Simulation summary

When 2H delafossite CuYO₂ (+1.2% equibiaxial strain in (101̄0)) is calculated with G0W0+BSE, the binding energy of the lowest zero-momentum exciton is 1.088 eV, the photon energy of the first optically allowed exciton resonance is 3.783 eV and the index of refraction at 589 nm (excitons included) is 2.248.